Calculated properties

[PBEsol] half-Heusler TaFeSb in #216, +1% biaxial strain in the (001) plane: hole mass (harmonic mean over directions) = 0.979 m_e, energy relative to the unstrained cell = 4.041 meV/atom, mean in-plane stress, positive in tension = 3.830 GPa
[rSCAN] TiSn₃S₈, two-dimensional (2D) nanosheet, on the lattice of ZrSn3S8: hole mass (harmonic mean over directions) = 0.369 m_e
[PBEsol] Pb₂TiSnO₆ in #99: hole mass (harmonic mean over directions) = 0.658 m_e
[GFN1-xTB (tight binding)] Ti₃SiO₈ in #65, +3.6% shear strain between [010] and [100]: hole mass (harmonic mean over directions) = 0.952 m_e, energy relative to the unstrained cell = 2.441 meV/atom, shear stress = 2.443 GPa
[LDA] Sc₃BN₄ in #36: hole mass (harmonic mean over directions) = 1.249 m_e
[SCAN] chalcopyrite MgSiN₂, -0.5% uniaxial strain along [001] (remark: doubtful: the differences between the cells may be largely numerical noise or rounding): hole mass (harmonic mean over directions) = 1.443 m_e
[PBEsol] Te₂P₂O₉ in #9, +1.5% uniaxial strain along [100]: hole mass (harmonic mean over directions) = 2.443 m_e, energy relative to the unstrained cell = 0.965 meV/atom, uniaxial stress, positive in tension = 1.708 GPa
[PBEsol] Sc₂InGaO₆ in #146, +1.2% uniaxial strain along [11-20] (remark: doubtful): hole mass (harmonic mean over directions) = 1.454 m_e
[PBE+D3(BJ)] WMoSe2Te2 in Imm2, +2% uniaxial strain along [001]: hole mass (harmonic mean over directions) = 1.177 m_e, energy relative to the unstrained cell = 3.870 meV/atom, uniaxial stress, positive in tension = 2.835 GPa
[SCAN] La₃YO₆ in #6 (remark: doubtful): hole mass (harmonic mean over directions) = 2.191 m_e
[r²SCAN] CaNb2O6 in R3 (remark: doubtful): hole mass (harmonic mean over directions) = 3.639 m_e
[PBE+D3] Ga5InN6 in P3m1: hole mass (harmonic mean over directions) = 0.538 m_e